* Fe2GeO5 (Pbam): HSE06 cell volume per atom 12.4 Å³ per atom
* MgAuInS2 (C2/m): r²SCAN+rVV10 cell volume per atom 19.9 Å³ per atom
* Au5SbS4 (P-1): r²SCAN+rVV10 mass density 7.97 g/cm3, decomposition energy ΔE_d (compound minus competing phases) 47 meV atom⁻¹, cohesive energy per atom 3.49 eV atom⁻¹
* AgZn2F6 (P21/c): r2SCAN largest atomic magnetic moment 0.58 μB, magnetic polarization J 0.00 T, energy of the lowest non-ferromagnetic order relative to the ferromagnetic state -7.5 meV per magnetic atom
* Na3Si3N5 (Cm): a learned potential, harmonic, on a structure that the potential relaxed and DFT didn't MLIP-predicted lowest ω_opt(Γ) (< 0 if imaginary) 50 cm^-1, ML-potential frequency of the top Gamma-point phonon excluding the LO shift 1109 cm^-1, minimum phonon frequency over cell-doubling q-points with a machine-learned interatomic potential (negative values denote imaginary frequencies) 25 cm^-1, MLIP minimum phonon frequency ω_min (negative if imaginary, otherwise 0) 0 cm^-1, highest phonon wavenumber calculated with a machine-learning force field 1147 cm^-1, average phonon frequency from a machine-learning interatomic potential 475 cm^-1
* YPSe3 (P2_1/c): PET-MAD, harmonic, on a structure that the potential relaxed and DFT didn't MLIP-predicted lowest ω_opt(Γ) (< 0 if imaginary) 22 cm^-1, ML-potential frequency of the top Gamma-point phonon excluding the LO shift 353 cm^-1, minimum phonon frequency over cell-doubling q-points with a machine-learned interatomic potential (negative values denote imaginary frequencies) 17 cm^-1, MLIP minimum phonon frequency ω_min (negative if imaginary, otherwise 0) 0 cm^-1, highest phonon wavenumber calculated with a machine-learning force field 360 cm^-1, average phonon frequency from a machine-learning interatomic potential 166 cm^-1
* VRu3Ge2 (P4/nmm): r2SCAN (remark: the magnetic order is undecided) largest atomic magnetic moment 1.01 μB, magnetic polarization J 0.00 T, absolute spin polarisation at the Fermi level 0.00 %, energy of the lowest non-ferromagnetic order relative to the ferromagnetic state -2 meV per magnetic atom
* La2Mn2ThP2O4 (I4/mmm): HSE06 computed E_g^dir 1.74 eV, mass density 6.49 g/cm3, decomposition energy ΔE_d (compound minus competing phases) 8 meV atom⁻¹
* BaFeO2 (P3_121): r²SCAN+U modulus of elasticity in shear 30 GPa, modulus of elasticity 80 GPa
* Lu2O3 (R-3c): r2SCAN mass density 9.72 g/cm3, cohesive energy per atom 7.25 eV atom⁻¹ [measured: Lu2O3 (bixbyite, Ia-3): density 9.426 g/cm³]
* Sr3SnO4 (Pa-3): r2SCAN magnetic moment 0.00 μB/atom
* Mn5O8 (R-3), transition: Curie: r²SCAN+U fit to orders, Monte Carlo T_C (energy-mapping method) 286 K
* Ag3B2 (P4/mbm): r2SCAN heat of formation 0.62 eV atom⁻¹
* C14H6N6Se (P21): r²SCAN+D4 mass density 1.94 g/cm3
* NbMoSn2 (P-1): r2SCAN cell volume per atom 21.0 Å³ per atom
* TiVI6 (P4_2/m): r²SCAN+U+rVV10 cell volume per atom 37.0 Å³ per atom